Simulation summary

| Formula | Symmetry | System | Method | Remark | Result |
|---|---|---|---|---|---|
| Li2La2Ti3Se10 | I4/mmm | at 4 GPa | WC | - | electronic density of states near the Fermi level (within about 0.4 eV) 0.195 states/eV per atom |
| TaNbN2 | Cm | - | revPBE | - | electronic density of states near the Fermi level (within about 0.4 eV) 0.127 states/eV per atom |
| Pt2NiAg2Cu7 | Pmm2, #25 | - | PW91 | - | electronic density of states near the Fermi level (within about 0.4 eV) 0.454 states/eV per atom |
| ZrSi | Pm-3m, #221 | - | LDA | - | electronic density of states near the Fermi level (within about 0.4 eV) 1.228 states/eV per atom |
| WMo3N4 | P63mc | +2% biaxial strain in the (0001) plane, other dimensions held | r2SCAN | - | electronic density of states near the Fermi level (within about 0.4 eV) 0.368 states/eV per atom; avg. in-plane stress (+ = tension) 13.55 GPa |
| ZrAs2 | Pnma, #62 | biaxially strained by +1.5% in the (100) plane | PBE | - | electronic density of states near the Fermi level (within about 0.4 eV) 0.205 states/eV per atom; energy difference ΔE with respect to the unstrained lattice 5.710 meV/atom; avg. in-plane stress (+ = tension) 3.022 GPa |
| CaPdCoP2 | I-4m2, #119 | - | optB88-vdW | - | electronic density of states near the Fermi level (within about 0.4 eV) 0.563 states/eV per atom; maximum site-projected spin moment 1.004 μB |
| NbWV2O8 | Cmm2 | no spin | LDA | - | electronic density of states near the Fermi level (within about 0.4 eV) 0.572 states/eV per atom |
| Fe7Pt8Ni | Cmmm | -2% biaxial strain in the (001) plane | PBEsol | - | electronic density of states near the Fermi level (within about 0.4 eV) 0.896 states/eV per atom; spin polarization near the Fermi level -29.21 %; maximum site-projected spin moment 2.860 μB; energy difference ΔE with respect to the unstrained lattice 16.90 meV/atom; avg. in-plane stress (+ = tension) -10.03 GPa |
| VNbMo2O10 | P4mm | - | optB88-vdW | doubtful | electronic density of states near the Fermi level (within about 0.4 eV) 0.244 states/eV per atom; spin polarization near the Fermi level -10.61 % |
| Pd4GeSi | P-6, #174 | - | r2SCAN | - | electronic density of states near the Fermi level (within about 0.4 eV) 0.209 states/eV per atom |
| W3MoSi8 | C2/m, #12 | pressure: 10 GPa | revTPSS | - | electronic density of states near the Fermi level (within about 0.4 eV) 0.107 states/eV per atom |
| spinel CuCo2O4 | - | - | PBE+U | doubtful: the cells may be in different spin or electronic states, so their differences needn't come from the stated change | electronic density of states near the Fermi level (within about 0.4 eV) 0.699 states/eV per atom; spin polarization near the Fermi level 46.22 %; maximum site-projected spin moment 2.660 μB |
| Ta2WCo9 | R3m | - | MS2 | - | electronic density of states near the Fermi level (within about 0.4 eV) 0.707 states/eV per atom |
| Mo3ReS8 | P-6m2 | - | GFN1-xTB (tight binding) | doubtful: it relaxed to a cell whose proportions differ from the given one's by over 8% | electronic density of states near the Fermi level (within about 0.4 eV) 0.203 states/eV per atom; G_VRH 18.79 GPa; modulus of elasticity (Hill average) 50.46 GPa; C11 134.7 GPa; C12 61.20 GPa; C13 11.89 GPa |
| NbW3S8 | P-6m2, #187 | -2% [0001] uniaxial strain | PBEsol | - | electronic density of states near the Fermi level (within about 0.4 eV) 0.185 states/eV per atom |
| TaS2 | Pa-3 | - | rev-vdW-DF2 | - | electronic density of states near the Fermi level (within about 0.4 eV) 0.820 states/eV per atom |
| Ti4Co7Al6 | Im-3m, #229 | - | PBE | - | electronic density of states near the Fermi level (within about 0.4 eV) 0.962 states/eV per atom; maximum site-projected spin moment 0.467 μB |
| SnZnO2 | P4mm, #99 | pressure: 1 GPa | PBE+D3(BJ) | - | electronic density of states near the Fermi level (within about 0.4 eV) 0.137 states/eV per atom |
| ReTeMo2O12 | I4mm, #107 | - | PBEsol | doubtful | electronic density of states near the Fermi level (within about 0.4 eV) 0.222 states/eV per atom |
| Fe4Co3Ni | P4/mmm, #123 | P4/mmm atomic arrangement with 50% mixed pairs | PBE | - | electronic density of states near the Fermi level (within about 0.4 eV) 0.945 states/eV per atom; spin polarization near the Fermi level -67.63 %; maximum site-projected spin moment 2.774 μB; energy per atom referenced to the Im-3m atomic arrangement 0.443 meV/atom |
| Pd2Na | P6_3/mmc, #194 | - | WC | - | electronic density of states near the Fermi level (within about 0.4 eV) 0.633 states/eV per atom |
| YAl3B2N6 | P3m1, #156 | - | PBEsol | - | electronic density of states near the Fermi level (within about 0.4 eV) 0.393 states/eV per atom |
| PbGe2SnTe5 | P3m1, #156 | P3m1 atomic arrangement with 20% mixed pairs | rev-vdW-DF2 | - | electronic density of states near the Fermi level (within about 0.4 eV) 0.494 states/eV per atom |